DFT results

As measured, undoped HfO2 (phase not stated) has a band gap of 5.8 eV. Calculations on In substituting for Hf in cotunnite HfO2 (space group Pnma) (1 in 8) with HSE06 hybrid DFT (remark: doubtful: a hybrid seldom loses a moment, so this one has probably kept a false state from its start) yield a computed largest spacing between adjacent energy levels near the Fermi level of 4.916 eV, a computed HOMO-LUMO gap of 0.000 eV, a total spin moment m$_s$ of the cell of 0.000 Bohr magnetons and a largest local magnetic moment (spin contribution) of 0.000 Bohr magnetons.
Calculations on the (001) surface of Hf5NbRu6 (space group Immm) (6.8 Å film) with r2SCAN meta-GGA yield an E$_{surf}$ of 2.4 J/m².
With PET-OMat-S (machine-learned potential), we obtain for BaIrRh2In4 (space group R-3m) a G$_{VRH}$ of 35.12 GPa, a polycrystalline Young's modulus (Hill) of 89.11 GPa, a C$_{11}$ of 144.1 GPa, a C$_{12}$ of 57.16 GPa, a C$_{13}$ of 32.38 GPa and a C$_{33}$ of 79.79 GPa.
With vdW-DF, we obtain for the (11-20) surface of BaNi2Ge (space group R-3m) (8.2 Å film) a workfunction of 2.2 eV.
With r2SCAN+D3(BJ), we obtain for a two-dimensional (2D) nanosheet of bismuth sulfobromide (space group P2$_1$/m, No. 11) (5-layer slab) a cleavage energy of 0.2 J/m².
Calculations on the (100) face of Rh$_5$Ti (space group Cmmm, No. 65) (3.8 Å thick layer) with DFT (PBEsol) yield a workfunction of 4.8 eV.
With r2SCAN meta-GGA, we obtain for the (10$\bar{1}$0) face of La$_2$Sr (space group P$\bar{3}$m1, No. 164) (9.8 Å thick layer) a workfunction of 2.8 eV.
With HSE03, we obtain for the (010) face of In$_3$AsS$_3$ (space group Cm, No. 8) (10.1 Å thick layer) an ionization potential (IP) of 6.1 eV.